Calculated properties

formula; space group; system; theory; remark; result
α-Al2O3; -; Ca at the Al position neighboring Ge at the Al position, charge -1, spin 1/2, about C3 symmetry, nucleus: Ca with 6 O at 2.07 to 2.29 Å, part of the defect, 2.88 Å from the atom with the most spin; HSE; "this charge is never the stable one; the isotropic part lacks core polarization"; "isotropic ⁴³Ca hyperfine coupling a 0.70 MHz; anisotropic ⁴³Ca hyperfine constant b (A∥ = a + 2b) -0.11 MHz"
additional C atom in a-Mo2C; -; one supercell, lowest-energy site, Mo at 1.99, 2.02, 2.10, 2.13 and 2.16 Å; r²SCAN; a learned potential made the glass; "partial charge on carbon from Bader analysis -1.35 e; approximate partial volume of C 5.8 Å³; max. displacement u_max of the host atoms (reached by C) 0.37 Å"
hexagonal NbN; #187; V_N–C complex, 6 Nb and 2 N around the carbon atom; r²SCAN; -; "smallest ħω of the three localized C modes in a rigid host lattice 73 meV; ħω_2 of C in the frozen host (ω1 ≤ ω2 ≤ ω3) 73 meV; highest vibrational mode energy ħω of C (host atoms fixed) 80 meV"
clean NiSi(010) (Pnma setting, b the shortest axis); -; "Cl atom (in Cl4W; bonded to W) of reacted WCl5 (split into Cl4W (on Ni and Si) and Cl (on Si)), at a coverage of 0.89/nm²"; r2SCAN+rVV10; "the thin slab distorts; the surface is metastable, as it has a lower form; other products may be lower"; "d(Cl–W) 2.27 Å; height above the topmost non-hydrogen atom of the adsorbate-free surface 4.0 Å"
reaction H2O + Ga(OH)2(OGaCl2(H2O))(H2O) → GaCl2(OH)(H2O) + Ga(OH)3(H2O) in water; -; un-ionized molecules at 1 M in pure water, without explicit solvation; DLPNO-CCSD(T)/CBS//B3LYP-D4 plus ωB97M-V/SMD solvation; checked against only a few measurements; Gibbs free energy of reaction at 25 °C 35.6 kJ/mol
a free-standing (101) film of 8 cation layers cut from polar orthorhombic (Pca21) Hf0.5Zr0.5O2; -; polar axis c, Hf and Zr in alternate planes, with 1 × (O added as a peroxide) on each face per 37 Å² cell; r2SCAN+rVV10; "not checked against measurements; it may have no barrier to the lower form; only metastable"; "percent change in the distance between cation planes 1 and 2 with respect to the bulk (counting from the positively polarized surface) -25.0 %; percent change in the distance between cation planes 2 and 3 with respect to the bulk (counting from the positively polarized surface) 13.5 %; percent change in the distance between cation planes 3 and 4 with respect to the bulk (counting from the positively polarized surface) -6.0 %; percent change in the distance between cation planes 4 and 5 with respect to the bulk (counting from the positively polarized surface) 1.1 %; percent change in the distance between cation planes 5 and 6 with respect to the bulk (counting from the positively polarized surface) 1.0 %; percent change in the distance between cation planes 6 and 7 with respect to the bulk (counting from the positively polarized surface) 4.2 %"
heavily doped AlSb (F-43m) with 3.12% substitution of Sb by Si ([Si] = 5.4×10²⁰ cm⁻³); -; periodically repeated neutral impurity, at the pure host's r2SCAN+rVV10 lattice constants, SOC not included; TASK on r2SCAN geometries; not checked against measurements; "VBM position above EF 0.177 eV; Fermi level position below the conduction band minimum 2.222 eV"
neutral Si–N bond hydrolysis in SiF3–NHBH2 (SiBN cluster model) in water; -; extra explicit H2O: 3, medium: pure water, mechanism: associative; LC-ωPBE-D3(BJ)/SMD//B3LYP-D4; "this method missed its lab check; the change with temperature is unreliable; ωB97M-V's Si-N barriers are far below those from measured etch rates"; "log10 of the per-bond transition state theory rate in s⁻¹ at 80 °C in pure H2O 4.8; log10 of the per-bond transition state theory rate in s⁻¹ at 160 °C in pure H2O 4.8"
CO on CO-precovered Ir(211) (precoverage 9.1 nm⁻²); -; 1.09 nm² of surface per periodic cell; rev-vdW-DF2; -; "minimum bond length from adsorbed-species carbon to surface iridium 1.86 Å; r(C–O) within the adsorbate 1.16 Å"
amorphous oxide of In and Zn in the atomic ratio 5:1; -; "In atom (with a share of the trapped electrons; neighbours O at 2.18, 2.25, 2.28, 2.30 and 2.41 Å; nearest metal In at 3.14 Å; 1.65 Å from the defect) at an O vacancy (charge 0; the missing O was bonded to 3 In; nearest metals In at 1.7 Å, In at 1.8 Å, In at 2.1 Å, In at 3.5 Å and In at 3.8 Å)"; LAK on r2SCAN geometries; "such values missed their lab check, which had only other elements; a learned potential made the glass; it may ionize in a larger cell"; "¹¹⁵In NMR quadrupolar coupling parameter C_Q 127 MHz; EFG asymmetry parameter η 0.27"
monoclinic ZrO2; #14; Cl at the O position neighboring Si at the Zr position, defect charge +1, O site with CN = 3, C1 point symmetry; RPBE at r2SCAN's lattice; -; mean Si–O distance (defect Si to 2 O neighbours) 1.744 Å
2H-stacked MoS2 (P63/mmc) in which arsenic substitutes for 1% of the sulfur atoms (impurity density 3.7×10²⁰ cm⁻³); -; bulk layered material, ordered neutral dopants, lattice constants fixed at pristine r2SCAN+rVV10 values, SOC neglected; TASK on r2SCAN+rVV10 geometries; not checked against measurements; "energy of the conduction valley at K relative to the valley between Γ and K (undoped host) -0.072 eV; change on doping in the energy of the conduction valley at K relative to the valley between Γ and K 0.009 eV"
the reaction Ru(hfac)2(CO)2(g) + 17 H2(g) → Ru(s) + 6 CO(g) + 6 CH4(g) + 12 HF(g); -; hfac: hexafluoroacetylacetonate; rev-vdW-DF2; this method missed its lab check, putting depositions too far uphill; "electronic energy change of the reaction, ΔE -6.58 eV; free energy of reaction, ΔGr, at 200 °C and a partial pressure of 1 bar for each gas -11.03 eV; free energy of reaction, ΔGr, at 300 °C and a partial pressure of 1 bar for each gas -12.34 eV; free energy of reaction, ΔGr, at 400 °C and a partial pressure of 1 bar for each gas -13.59 eV"
the reaction CH3CH(CH3)NCHCHNC(CH2)CH3* → CH3C(CH2)NCHCHNC(CH3)CH3* + H* on Al-terminated NiAl(100); -; -; r2SCAN+rVV10//rev-vdW-DF2; the same calculation in rev-vdW-DF2 missed its lab check; "activation barrier relative to the adsorbed reactant 0.53 eV; transition-state level on the energy profile, with the gas-phase reactant as zero -4.87 eV"
β-Ga2O3:Nb (C2/m, [Nb] = 6.3×10²⁰ cm⁻³, on 1.67% of Ga sites); -; charge-neutral periodic doping, site bonded to 6 oxygen atoms, cell fixed to the undoped r2SCAN lattice, dopant site symmetry m, no spin-orbit interaction; LAK on r2SCAN geometries; "not checked against measurements; dopant states pin the Fermi level, so the carrier count is an estimate"; "Fermi energy referenced to the CBM (RBA, dopant-free host, same electron density) 0.692 eV; Fermi-level density of states N(EF) for the same number of electrons in rigid host bands 1.2e+21 per eV per cm³"
tetragonal NbAl3; #139; V_Nb–He complex, He coordinated by 12 Al; r²SCAN; not checked against measurements; "Eb of interstitial He to the vacancy (no ZPE, Eb > 0 for attraction) 2.89 eV; interstitial He–vacancy binding energy including zero-point energy (positive = attractive) 2.92 eV"
one Ta atom on a suspended 1H-MoS2 monolayer having a single upper-face S vacancy, with 2% biaxial tensile strain; -; -; HSE06+rVV10 on r2SCAN+rVV10 geometries; "not checked against measurements; from below, a trap on the path costs more to leave; leaving the opening costs more"; "through-layer migration barrier for an atom landing on the upper face, relative to its landing site 2.37 eV; activation energy for passing through the sheet from below, starting from the landing site 1.13 eV"
aminated monoclinic HfO2(001) slab with 3.8 NH2 and 3.8 OH per nm², both in bridge sites; -; "C atom (in C6O6W; bonded to O and W, and to N of the surface) of reacted W(CO)6 (turned into C6H2NO6W (with NH2 from the slab, on Hf)), at a coverage of 0.95/nm²"; r2SCAN on r2SCAN+rVV10 geometries; "the surface is metastable, as it has a lower form; other products may be lower"; net Bader charge of the carbon atom in the ground state 1.07 e
gas-phase protolysis Hf(N(CH3)2)3Cp + HCOOH → Hf(N(CH3)2)3(HCOO) + CpH; -; -; ωB97X-D3(BJ); -; "R_Hf–C (reacting bond in reactant 1) 2.51 Å; Hf–C Mayer bond order in the first reactant (reacting bond) 1.60; Hirshfeld atomic charge on hafnium in reactant 1 0.63 e; R_H–O (reacting bond in reactant 2) 0.97 Å; Mayer's bond order for the reacting hydrogen-oxygen bond in the second-listed reactant 0.95"
h-BN; -; Al at the B position neighboring a N vacancy, at the measured lattice, charge +1, atom: N with 2 B at 1.40 to 1.43 Å and 1 Al at 1.77 Å, 1.8 Å from the defect; PBEsol ΔSCF on r2SCAN geometries; such values missed their lab check; ΔEB(N 1s) relative to the perfect crystal -0.33 eV
OH-terminated α-cristobalite SiO2(101) with 4.9 single Si-OH groups per nm²; -; "band of the Si-O stretch of OH bonded to Si (mixed with the motion of the slab's own bonds; 4 modes per cell) at the reacting site before the step Mg-O-H* + HfCl4 → Mg-O-HfCl3* + HCl (earlier: MgCp2 binds at O-H and loses Cp as CpH, then H2O replaces the grafted group's Cp with OH, releasing CpH), cell covering 1.6 square nanometres"; r2SCAN+rVV10; "such values missed their lab check in r2SCAN+rVV10; other bonds also changed, which the equation doesn't show"; "minimum harmonic wavenumber among the band's modes 888 cm-1; maximum harmonic wavenumber among the band's modes 922 cm-1; harmonic wavenumber ν̃ probed by a surface-normal electric field 919 cm-1; harmonic frequency for in-plane polarization 898 cm-1"
a-InGaZnO4 at a low density of 5.24 g/cm³; -; O atom (neighbours Zn at 2.00 Å (which has 4 O), In at 2.05 Å (5 O), In at 2.14 Å (5 O), Zn at 2.18 Å (4 O)), pristine structure from quench run 8, 1 eV line broadening, absolute energy scale set by the measured peak of ZnO; r2SCAN with half a core hole; "not checked against measurements; a learned potential made the glass"; "O K-edge σ_abs at peak 1 of 3 0.87 Mb; maximum cross-section σ_max of O K-edge absorption peak 2 of 3 1.08 Mb; O K-edge absorption cross section at the 3rd of 3 peaks 0.46 Mb"
β-Si3N4(0001) (OH: 6.0 nm⁻², NH: 6.0 nm⁻²); -; "etch step (*N)SiF3 + HCl(g) → *NH + SiClF3(g) (HCl breaking the last Si-N back bond; once the site has reacted with 2 HF), computational cell spanning 1.50 nm² in the surface plane"; rev-vdW-DF2//r2SCAN+rVV10; "r2SCAN+rVV10 missed its lab check on barriers; a higher saddle may lie on the way; a proton is already shared or passed in the adsorbed state; other bonds change too; the reference surface relaxed to a lower form; the surface is metastable, as it has a lower form"; activation barrier relative to the adsorbed reactants 1.39 eV
Mg/Ge co-doped rocksalt GaN with 8.33% Mg and 8.33% Ge on the cation sites; -; zero external stress, random alloy modelled by one Ga40Mg4Ge4N48 SQS; r2SCAN+rVV10; -; "Bader charge of Ga (average) 1.75 e; Bader charge of Ge (average) 2.12 e; Bader charge of Mg (average) 1.73 e; Bader charge of N (average) -1.78 e"
beta-Ga2O3; C2/m; Li on Ga's site next to Ti on Ga's site, charge 0, spin 1/2, on the Ga site with 4 O at a mean 1.84 Å and the Ga site with 6 O at a mean 2.00 Å, about C1 symmetry, nucleus: Ga with 4 O at 1.83 to 1.86 Å, 3.31 Å from the atom with the most spin; r2SCAN on HSE06 geometries; -; N↑ − N↓ in the atom's Voronoi cell -0.002 electrons
AlCl3* on Al/Rh-terminated RhAl(110) precovered with 3.0 PF3/nm²; -; 1.01 nm² of surface per periodic cell; rev-vdW-DF2; "this method missed its lab check on clean surfaces; it may split as it lands"; adsorption energy penalty vs. the clean surface (positive = weaker binding) 0.06 eV
hexagonal HfB2; #191; structure type AlB2, tensile axis ∥ [10-10], other σij = 0; r²SCAN; not checked against measurements; engineering tensile strain at peak stress 11.3 %
near-interface O interstitial in HfO2/Ge(001); -; 0.5 Å into the Ge from interface 1, the upper (001) face of Ge against HfO2, bonded to 2 Ge at charge +2, bonded to 1 Ge + 1 Hf at charge -2; HSE; "one site in one model; the defect moves or rebonds away from this site; its depth differs with its charge"; "spin-only total magnetic moment of the supercell, charge state -1 1 Bohr magnetons; d(O–Ge), shortest bond of the O atom, q = -1 1.721 Å; IAO atomic charge of O for the defect in charge state -1 -0.83 e; Hirshfeld spin population of the most spin-polarized atom, Ge, charge state -1 0.41 Bohr magnetons"
amorphous Ga-Zn oxide (Ga:Zn = 2:1); -; "O atom (neighbours Ga at 1.83 Å (which has 3 O), Ga at 1.84 Å (4 O), Zn at 2.05 Å (4 O); 2.84 Å from the defect) at interstitial H (charge -1; as H on metal; nearest metals Ga at 1.6 Å, Zn at 2.1 Å, Zn at 2.8 Å, Ga at 2.9 Å and Zn at 3.5 Å)"; r2SCAN ΔSCF; "not checked against measurements; a learned potential made the glass; usually not the lowest form at this charge; includes a lasting rearrangement of the glass; without the cell's charged background, about 0.2 eV higher per unit of positive charge"; ΔBE(O 1s) relative to the O mean in the defect-free film -0.33 eV
cubic diamond (C); -; nitrogen–vacancy centre, charge 0, spin 1/2, about Cs symmetry, nucleus: N with 3 C at 1.47 to 1.48 Å, part of the defect, 2.74 Å from the atom with the most spin; DD-PBE0 on HSE06 geometries; may be spin-contaminated; "isotropic ¹⁴N hfcc 6.50 MHz; ¹⁴N dipolar HFCC A_dip (A∥ = A_iso + 2A_dip) 1.57 MHz; CQ(¹⁴N) -6.62 MHz; N↑ − N↓ in the atom's Voronoi cell 0.023 electrons"
wurtzite AlN; P63mc; O on N's site next to Ti on Al's site, charge +1, spin 1/2, about Cs symmetry, nucleus: O with 3 Al at 1.90 to 1.93 Å and 1 Ti at 2.10 Å, part of the defect, 2.1 Å from the atom with the most spin; DD-PBE0 on HSE06 geometries; -; "¹⁷O isotropic hyperfine coupling constant -0.34 MHz; anisotropic ¹⁷O hyperfine coupling constant b (A∥ = a + 2b) -3.39 MHz; electric quadrupole interaction constant eQV_zz/h of O-17 1.30 MHz; N↑ − N↓ in the atom's Voronoi cell 0.033 electrons"
the gas-phase abstraction Al(C2H5)3 + H → Al(CH3CH)(C2H5)2 + H2; -; -; ωB97X-D3(BJ); -; "molar reaction entropy ΔrS at T = 298 K and p = 1 bar 26.0 J/(mol K); ΣZPE(products) − ΣZPE(reactants) -6.4 kJ/mol"